Calculated properties

| Compound | System | Theory | Remark | ω_harm [1/cm] |
|---|---|---|---|---|
| Q³ α-cristobalite SiO2(101) surface (4.9 SiOH nm⁻²) | band of the O-H stretch of weakly hydrogen-bonded OH bonded to Al and Si (one mode per cell) at the reacting site before the step Al-O-H* + Hf(NMe2)4 → Al-O-Hf(NMe2)3* + HNMe2 (earlier: AlMe3 monomer binds at O-H and loses Me as CH4, then H2O replaces the grafted group's Me with OH, releasing CH4 (twice)), 1.6 nm² cell | DFT (PBEsol) | such values missed their lab check in r2SCAN+rVV10 | 3304 |